Calculated properties

| formula | space group | functional | result |
|---|---|---|---|
| Co4 Fe1 Pb1 Y12(100) surface | Immm | r²SCAN | E_surf 1.06 J m-2 |
| Ni2 O5 Zn2 | Pc | r²SCAN+U | atomic volume 10.3 Å^3/atom |
| Ac2 Co1 N2 | I4/mmm | r²SCAN | largest local moment 1.54 Bohr magnetons; saturation magnetization 0.00 T; absolute DOS spin polarization at E_F 0.00 % |
| Bi2 O7 Sr2 | Imma | r²SCAN+rVV10 | E_form -1.94 eV per atom |